Calculated properties

[HISS] diamond cubic Si [Fd-3m], Mn on Si's site, net spin 4 μB at charge -1 and 5 μB at charge -2 (remark: such values missed their lab check): vertical emission energy for radiative electron capture at charge state -1 = 0.16 eV, vertical photoionisation energy for electron release from charge state -2 = 0.39 eV, classical (Franck-Condon) emission energy for radiative hole capture at charge -2 = 1.03 eV, vertical optical transition energy for hole ionization at q = -1 = 1.26 eV
[HISS] monoclinic HfO2 [P2_1/c], Ta interstitial, N↑ − N↓ equivalent to 0 μB at q = +1 and 1 μB at q = 0 (remark: a lower electronic state was found; the host also self-traps holes; such values missed their lab check): classical (Franck-Condon) emission energy for radiative hole capture at charge 0 = 4.43 eV
[HISS] α-quartz SiO2, vanadium on the Si site, N↑ − N↓ equivalent to 0 μB at q = +1 and 1 μB at q = 0 (remark: such values missed their lab check): vertical emission energy for radiative electron capture at charge state +1 = 4.55 eV, vertical photoionisation energy for electron release from charge state 0 = 7.23 eV, classical (Franck-Condon) emission energy for radiative hole capture at charge 0 = 1.75 eV, vertical optical transition energy for hole ionization at q = +1 = 4.43 eV
[HSE] wurtzite GaN [P6_3mc], N vacancy, N↑ − N↓ equivalent to 0 μB at q = +3 and 1 μB at q = +2 (remark: one charge is never the lowest (negative U); such energies were too low in their lab check): vertical emission energy for radiative electron capture at charge state +3 = 1.77 eV, vertical optical transition energy for hole ionization at q = +3 = 1.44 eV
[HISS] monoclinic Ga2O3, O vacancy, 3-coordinate O site, mean O–Ga bond length 1.91 Å, spin-only moments 0 μB (charge +2) and 1 μB (charge +1), charge +2 in a higher-lying local minimum (remark: one charge is never the lowest (negative U); the host also self-traps holes; such values missed their lab check): classical (Franck-Condon) emission energy for radiative hole capture at charge +1 = 1.90 eV
[r²SCAN] β-Si3N4 [P6_3/m], Cd on the Si site, N↑ − N↓ equivalent to 2 μB at q = 0 and 1 μB at q = -1 (remark: the spin is unsure; such energies were too low in their lab check): vertical emission energy for radiative electron capture at charge state 0 = 4.27 eV, vertical optical transition energy for hole ionization at q = 0 = 0.72 eV
[DD-r2SCAN] 4H-SiC [P63mc], F on C's site next to a vacancy of Si, on the hexagonal site of Si and the quasi-cubic site of C, net spin 2 μB at charge +1 and 1 μB at charge 0, in a metastable form at charge 0 (remark: such values missed their lab check): vertical emission energy for radiative electron capture at charge state +1 = 1.20 eV, vertical photoionisation energy for electron release from charge state 0 = 1.96 eV, classical (Franck-Condon) emission energy for radiative hole capture at charge 0 = 1.54 eV, vertical optical transition energy for hole ionization at q = +1 = 2.30 eV